Simulation summary

formula  symmetry  system  method  remark  result
rhombohedral Ti3Te4  R-3m, No. 166  on the lattice of Sn3Te4  PBEsol+DMFT  -  largest lasting moment of a d shell in the paramagnet 1.342 μB; largest instantaneous moment of a d shell 2.001 μB; mass enhancement of the quasiparticles 1.931
ZrNiAs  Cmcm  -1.6% biaxial strain in the (001) plane  PBEsol+DMFT  -  largest lasting moment of a d shell in the paramagnet 0.073 μB; largest instantaneous moment of a d shell 1.041 μB; mass enhancement of the quasiparticles 1.102
tetragonal PtNiFe2  P4/mmm, No. 123  -  PBEsol+DMFT  -  largest lasting moment of a d shell in the paramagnet 2.325 μB; largest instantaneous moment of a d shell 2.646 μB
tetragonal Al4Co5Fe  P4/mmm, No. 123  at 5 GPa  PBEsol+DMFT  -  largest lasting moment of a d shell in the paramagnet 2.483 μB; largest instantaneous moment of a d shell 2.719 μB
trigonal HfRu2VN4  P3m1, No. 156  -  PBEsol+DMFT  -  largest lasting moment of a d shell in the paramagnet 0.227 μB; largest instantaneous moment of a d shell 1.625 μB; mass enhancement of the quasiparticles 1.183
trigonal VW2Te4Se2  P3m1, No. 156  -  PBEsol+DMFT  -  largest lasting moment of a d shell in the paramagnet 0.738 μB; largest instantaneous moment of a d shell 1.915 μB; mass enhancement of the quasiparticles 1.630
tetragonal Pd2Ni2GeSi  P4/mmm, No. 123  -  PBEsol+DMFT  -  largest lasting moment of a d shell in the paramagnet 0.048 μB; largest instantaneous moment of a d shell 0.989 μB; mass enhancement of the quasiparticles 1.166
rhombohedral Cu5PtCo  R3m, No. 160  +2.4% biaxial strain in the (0001) plane  PBEsol+DMFT  -  largest lasting moment of a d shell in the paramagnet 1.334 μB; largest instantaneous moment of a d shell 1.786 μB; mass enhancement of the quasiparticles 3.396
tetragonal PdFe7  I4/mmm, No. 139  -  PBEsol+DMFT  -  largest lasting moment of a d shell in the paramagnet 2.256 μB; largest instantaneous moment of a d shell 2.600 μB
cubic CrBaF6  Fm-3m, No. 225  on the lattice of SrCrF6  PBEsol+DMFT  -  largest lasting moment of a d shell in the paramagnet 1.931 μB; largest instantaneous moment of a d shell 2.182 μB
tetragonal GaInNi12Fe2  I4/mmm, No. 139  -  PBEsol+DMFT  -  largest lasting moment of a d shell in the paramagnet 2.507 μB; largest instantaneous moment of a d shell 2.747 μB
orthorhombic Ni3CoFe3Mn  Imm2, No. 44  -  PBEsol+DMFT  -  largest lasting moment of a d shell in the paramagnet 2.469 μB; largest instantaneous moment of a d shell 2.983 μB
orthorhombic triiron boride  Pnma, No. 62  +0.5% uniaxial strain along [001]  PBEsol+DMFT  -  largest lasting moment of a d shell in the paramagnet 1.265 μB; largest instantaneous moment of a d shell 2.108 μB; mass enhancement of the quasiparticles 2.367
trigonal Pt2VSSe5  P3m1, No. 156  on the lattice of TaPt2SSe5  PBEsol+DMFT  -  largest lasting moment of a d shell in the paramagnet 1.414 μB; largest instantaneous moment of a d shell 2.174 μB; mass enhancement of the quasiparticles 2.072
orthorhombic MoWTa6  Pmmm, No. 47  -  PBEsol+DMFT  -  largest lasting moment of a d shell in the paramagnet 0.093 μB; largest instantaneous moment of a d shell 1.723 μB; mass enhancement of the quasiparticles 1.015
cubic RhCs3H6  Fm-3m, No. 225  -  PBEsol+DMFT  -  largest lasting moment of a d shell in the paramagnet 0.000 μB; largest instantaneous moment of a d shell 1.034 μB
rhombohedral CoOsZr2  R-3m, No. 166  +3% biaxial strain in the (110) plane  PBEsol+DMFT  not the ground state  largest lasting moment of a d shell in the paramagnet 0.736 μB; largest instantaneous moment of a d shell 1.555 μB; mass enhancement of the quasiparticles 2.042
rhombohedral RhCaCl6  R-3, No. 148  +3.38% shear strain between [0001] and [11-20]  PBEsol+DMFT  -  largest lasting moment of a d shell in the paramagnet 0.518 μB; largest instantaneous moment of a d shell 1.367 μB; mass enhancement of the quasiparticles 1.522
LaNi7O12  Im-3  at 6 GPa  PBEsol+DMFT  -  largest lasting moment of a d shell in the paramagnet 1.106 μB; largest instantaneous moment of a d shell 1.426 μB
rhombohedral Al5CuCo  R3m, No. 160  -  PBEsol+DMFT  -  largest lasting moment of a d shell in the paramagnet 0.331 μB; largest instantaneous moment of a d shell 1.387 μB; mass enhancement of the quasiparticles 1.425
Ti5Cr3C2N2  C2  -  PBEsol+DMFT  -  largest lasting moment of a d shell in the paramagnet 1.269 μB; largest instantaneous moment of a d shell 2.395 μB; mass enhancement of the quasiparticles 1.830
MnPtGe  P63/mmc  -  PBEsol+DMFT  -  largest lasting moment of a d shell in the paramagnet 3.421 μB; largest instantaneous moment of a d shell 3.592 μB
orthorhombic MnCrSb2O8  Cmmm, No. 65  -  PBEsol+DMFT  -  largest lasting moment of a d shell in the paramagnet 3.881 μB; largest instantaneous moment of a d shell 3.953 μB
RhCo2Ni  Pmm2  +1.5% biaxial strain in the (001) plane  PBEsol+DMFT  -  largest lasting moment of a d shell in the paramagnet 0.971 μB; largest instantaneous moment of a d shell 1.694 μB; mass enhancement of the quasiparticles 2.285
trigonal InNi2AuSb  P3m1, No. 156  -  PBEsol+DMFT  -  largest lasting moment of a d shell in the paramagnet 0.076 μB; largest instantaneous moment of a d shell 0.956 μB; mass enhancement of the quasiparticles 1.247
KLiVF6  P312  -  PBEsol+DMFT  -  largest lasting moment of a d shell in the paramagnet 0.978 μB; largest instantaneous moment of a d shell 1.384 μB
Cu2MnGa  Fm-3m  -  PBEsol+DMFT  -  largest lasting moment of a d shell in the paramagnet 3.379 μB; largest instantaneous moment of a d shell 3.543 μB
monoclinic V2CdSe4  C2/m, No. 12  -  PBEsol+DMFT  -  largest lasting moment of a d shell in the paramagnet 0.931 μB; largest instantaneous moment of a d shell 2.034 μB; mass enhancement of the quasiparticles 2.075
trigonal MnScCsI6  P312, No. 149  -  PBEsol+DMFT  -  largest lasting moment of a d shell in the paramagnet 4.872 μB; largest instantaneous moment of a d shell 4.885 μB
monoclinic nickel monosilicide  P2_1/c, No. 14  -  PBEsol+DMFT  -  largest lasting moment of a d shell in the paramagnet 0.038 μB; largest instantaneous moment of a d shell 0.975 μB; mass enhancement of the quasiparticles 1.132
tetragonal Ni2Fe3  P4/mmm, No. 123  -  PBEsol+DMFT  -  largest lasting moment of a d shell in the paramagnet 2.220 μB; largest instantaneous moment of a d shell 2.582 μB
TiVSn2S8  P2/m  +2% biaxial strain in the (001) plane, other dimensions held  PBEsol+DMFT  -  largest lasting moment of a d shell in the paramagnet 0.909 μB; largest instantaneous moment of a d shell 1.870 μB; mass enhancement of the quasiparticles 1.778